Calculated properties

LDA run on orthorhombic BiZr2Ti2Sb in Cmcm finished: DOS near EF (about ±0.4 eV) = 1.061 states/eV per atom
r2SCAN+D3(BJ)+SOC run on monoclinic TaFeTe3 in P21/m finished: DOS near EF (about ±0.4 eV) = 0.500 states/eV per atom, largest local magnetic moment (spin contribution) = 2.693 μB, maximum absolute local orbital moment = 0.099 μB
HSE06 run on tetragonal PbZr2O2 in I4/mmm finished: DOS near EF (about ±0.4 eV) = 0.371 states/eV per atom
HSEsol run on monoclinic Ag4Hf4Sc3Y in Cm finished: DOS near EF (about ±0.4 eV) = 0.611 states/eV per atom, ΔE_mix vs. Cmcm ScHfAg and Cmcm YHfAg = 7.668 meV/atom
HSE06 run on orthorhombic ZrCo2Si2 in Fmmm finished: DOS near EF (about ±0.4 eV) = 0.296 states/eV per atom
LAK run on tetragonal Ir3Ti2Ca in P4/mmm finished: DOS near EF (about ±0.4 eV) = 0.488 states/eV per atom
r2SCAN run on monoclinic TiWSiGe3 in C2 finished: DOS near EF (about ±0.4 eV) = 0.360 states/eV per atom
r2SCAN run on tetragonal RuHf2 in P4/mmm finished: DOS near EF (about ±0.4 eV) = 0.680 states/eV per atom